A (110) slab of BCu2InS4 (space group I-4) was studied in r2SCAN, where its surface energy per unit area equals 0.86 J/m².
Within r²SCAN+rVV10, the (011) surface of SO2F2 (space group Fmm2) is found to have a surface energy per unit area of 0.16 J/m².
Within r2SCAN, the (10-14) surface of Ba2BiNbO6 (space group R-3) is found to have a surface energy per unit area of 0.64 J/m².
Within r2SCAN, the (001) surface of Ba4WO7 (space group P21) is found to have a surface energy per unit area of 0.56 J/m².
Within r2SCAN, a (0001) slab of Ir6La12Ru (space group R-3) is found to have a surface energy per unit area of 0.70 J/m².
A (11-23) slab of As3InO9 (space group R-3m) was studied in r²SCAN+rVV10, where its surface energy per unit area equals 1.08 J/m².
A (10-14) slab of magnesium hafnate (space group R3c) was studied in r2SCAN (remark: may be polar), where its surface energy per unit area equals 1.92 J/m².
A (010) slab of Ag2Hg2InO12V3 (space group Cc) was studied in r2SCAN, where its surface energy per unit area equals 0.57 J/m².
Within r²SCAN+rVV10, a (110) slab of AcCu3 (space group Immm) is found to have a surface energy per unit area of 1.15 J/m².
Within r2SCAN, the (101) surface of CoSi4 (space group I4/mmm) (no spin) is found to have a surface energy per unit area of 1.22 J/m².
A (221) slab of NbTa (space group P42/mmc) was studied in r2SCAN, where its surface energy per unit area equals 2.59 J/m².
Within r²SCAN+rVV10, the (20-3) surface of V8GaC4 (space group C2/m) is found to have a surface energy per unit area of 2.71 J/m².
Within r2SCAN, a (102) slab of K2S3Sc6Se6 (space group P2/m) is found to have a surface energy per unit area of 0.54 J/m².
Within r²SCAN+rVV10, a (101) slab of AgNaRbSbSe4 (space group I-4) is found to have a surface energy per unit area of 0.32 J/m².
A (021) slab of GaNi3Si5 (space group Imm2) (NM calculation) was studied in r2SCAN, where its surface energy per unit area equals 1.51 J/m².
A (2-1-13) slab of Cl3LiZn (space group R-3) was studied in r2SCAN, where its surface energy per unit area equals 0.12 J/m².
A (100) slab of P3TaZn2 (space group Cmc21) was studied in r2SCAN, where its surface energy per unit area equals 0.42 J/m².
Within r2SCAN, a (010) slab of Al3BN4 (space group Cm) is found to have a surface energy per unit area of 1.91 J/m².
A (100) slab of KTaTe3W2 (space group P21/m) was studied in r²SCAN+rVV10, where its surface energy per unit area equals 0.29 J/m².
Within r2SCAN, a (102) slab of CoGa5Ti (space group P4/mmm) (NM calculation) is found to have a surface energy per unit area of 1.16 J/m².
Within r2SCAN, a (011) slab of B2Ca2O10PbY2 (space group P21/c) is found to have a surface energy per unit area of 1.00 J/m².
Within r2SCAN, a (001) slab of CsPd2Pt4Si4 (space group I4/mmm) is found to have a surface energy per unit area of 0.29 J/m².
Within r2SCAN, a (103) slab of CaEu2Zn (space group P4/mmm) is found to have a surface energy per unit area of 0.65 J/m².
A (110) slab of Ag3TaTe4 (space group P-43m) was studied in r²SCAN+rVV10, where its surface energy per unit area equals 0.51 J/m².
A (331) slab of IrMnTe (space group F-43m) was studied in r2SCAN, where its surface energy per unit area equals 0.94 J/m².
The (20-21) surface of NiZn2 (space group P-62m) (no spin) was studied in r2SCAN, where its surface energy per unit area equals 1.47 J/m².
Within r²SCAN+U, a (102) slab of Be4CuO5 (space group P42/mmc) is found to have a surface energy per unit area of 1.76 J/m².
A (010) slab of aluminium telluride (space group Cc) was studied in r²SCAN+rVV10, where its surface energy per unit area equals 0.44 J/m².
A (001) slab of ThCr2Si2-type Co2Si2Sm (different surface termination, without spin polarization) was studied in r2SCAN, where its surface energy per unit area equals 1.87 J/m².
Within r²SCAN+rVV10, a (110) slab of AsInRb2Te (space group Pbcm) is found to have a surface energy per unit area of 0.28 J/m².
Within r2SCAN, the (001) surface of Nb3Ni2Si (space group Imma) (no spin) is found to have a surface energy per unit area of 2.54 J/m².
Within r2SCAN, the (001) surface of Ca2AgTaO6 (space group P21/m) (remark: may be polar) is found to have a surface energy per unit area of 1.04 J/m².